Simulation summary

formula & symmetry & system & theory & remark & result \\
\hline
Si$_2$CGe & No. 160 & Ga replacing Si (Ga$_\text{Si}$) (3-fold site), substituted fraction x = 1/14 & LDA & doubtful & density of states within about 0.4 eV of the Fermi level 0.192 states/eV per atom \\
NiCoFe & No. 107 & - & r2SCAN & - & density of states within about 0.4 eV of the Fermi level 0.766 states/eV per atom; spin polarisation near the Fermi level -66.56 %; largest spin moment on one atom 2.875 μB \\
Pt$_3$GeSi & No. 63 & Sb replacing Ge (Sb$_\text{Ge}$), substituted fraction x = 1/6 & r2SCAN & - & density of states within about 0.4 eV of the Fermi level 0.306 states/eV per atom \\
MnP-type nickel monosilicide & No. 62 & Fe replacing Ni (Fe$_\text{Ni}$), x_Fe = 25% & RPBE & - & density of states within about 0.4 eV of the Fermi level 0.319 states/eV per atom; spin polarisation near the Fermi level 4.56 %; net spin moment of the cell 0.465 μB; largest spin moment on one atom 0.564 μB \\
Nb$_2$CSn MAX phase & - & - & r2SCAN & - & density of states within about 0.4 eV of the Fermi level 0.457 states/eV per atom \\
TiPtS4 & P-3m1 & Ga substituting for Ti, 1 in 4 & LDA & - & density of states within about 0.4 eV of the Fermi level 0.195 states/eV per atom \\
Ti2CTe2 & Fmmm & - & rev-vdW-DF2 & - & density of states within about 0.4 eV of the Fermi level 0.638 states/eV per atom \\
elemental lithium & No. 166 & neutral single vacancy (V$_\text{Li}$), 36-atom simulation cell, +2% equibiaxial strain parallel to (111) & LDA & - & density of states within about 0.4 eV of the Fermi level 0.457 states/eV per atom \\